Calculated properties

According to r2SCAN meta-GGA, an In atom (bonded to 6 O; 3.66 Å from the defect) at an O vacancy holding one H (charge +1; as H on metal; the missing O was bonded to 1 In, 2 Ga and 1 Zn; nearest metals Ga at 1.8 Å, Zn at 2.1 Å, In at 2.3 Å, Ga at 2.3 Å and Ga at 3.4 Å) in InGaZnO4 in the amorphous phase (remark: such values missed their lab check, which had only other elements; a learned potential made the glass) has a ¹¹⁵In C_Q of 204 MHz and a η (EFG) of 0.39.